{"formula": "ZrW3S7Se", "sg": "P3m1", "xc": "r2SCAN+rVV10", "remark": "without LO-TO splitting", "highest-frequency Γ mode without LO–TO splitting [1/cm]": 403}
{"formula": "LuAuOSe", "sg": "Cmme", "xc": "DFT-r2SCAN", "remark": "without LO-TO splitting", "highest-frequency Γ mode without LO–TO splitting [1/cm]": 522}
{"formula": "orthorhombic BaLuAgSe3", "sg": "Cmcm, orthorhombic", "xc": "DFT-r2SCAN", "computed minimum direct energy gap [eV]": 1.936}
{"formula": "orthorhombic Ag2HgSnS2Se2", "sg": "Fmm2, orthorhombic", "case": "-1.2% isotropic strain within the (001) plane", "xc": "PET-OMAD-S (machine-learned potential)", "V/N [Å^3/atom]": 25.4}
{"formula": "wurtzite ZnSe", "lab value": "band gap 2.79 eV (hexagonal)", "xc": "DFT-HSE06", "computed minimum direct energy gap [eV]": 2.473}
{"formula": "monoclinic Y3Zn2CdIn6", "sg": "C2/m, monoclinic", "xc": "DFT-PBEsol", "frequency of the lowest Γ-point optical mode (negative values denote imaginary frequencies) [1/cm]": 44.23}
{"formula": "tetragonal BaNiSnGe2", "sg": "I4mm, tetragonal", "xc": "r2SCAN+SOC", "electronic DOS in a window of about ±0.2 eV centered on the Fermi energy [states/eV per atom]": 0.392}
{"formula": "hexagonal WNbS2Se2", "sg": "P-6m2, hexagonal", "xc": "HSE06+D3(BJ)", "heat of formation [eV/atom]": -0.93}
{"formula": "tetragonal Nb2IrPd", "sg": "P4/mmm, tetragonal", "xc": "SevenNet-0 (machine-learned potential)", "Voigt–Reuss–Hill shear modulus [GPa]": 46.15, "VRH-averaged elastic modulus E [GPa]": 128.9, "elastic constant C11 [GPa]": 242.0, "elastic constant C12 [GPa]": 166.2, "elastic constant C13 [GPa]": 195.1, "elastic constant C33 [GPa]": 312.7}
{"formula": "La3SbBiAs", "sg": "C2/c", "xc": "DFT-HSE06", "V/N [Å^3/atom]": 33.6}
{"formula": "trigonal Zr4STe7", "sg": "P3m1, trigonal", "xc": "rVV10", "Voigt–Reuss–Hill shear modulus [GPa]": 13.69, "VRH-averaged elastic modulus E [GPa]": 36.17, "elastic constant C11 [GPa]": 81.60, "elastic constant C12 [GPa]": 31.13, "elastic constant C13 [GPa]": 15.67, "elastic constant C33 [GPa]": 40.47}
{"formula": "rhombohedral K2TlAsI6", "sg": "R3, rhombohedral", "xc": "DFT-r2SCAN", "V/N [Å^3/atom]": 44.4}